Crystal	Symmetry	Case	Functional	Result
AgF6LiNi2	#63	-	PBE+U	theoretical E_g sampled on the k-grid (possibly larger than the full-zone gap, set to 0 when less than 0.1 eV) 2.29 eV
PtS8SnZr2	#15	-	DFT-PBEsol	electron effective mass m* 0.74 m0
WMoB4	P-3m1	+2.4% biaxial strain in the (0001) plane	MACE-MPA-0 (machine-learned potential)	volume 9.6 Å³/atom
Pt2S7SeSn2	#156	-0.75% biaxial strain in the (0001) plane	PBE+D3(BJ)	electron effective mass m* 0.40 m0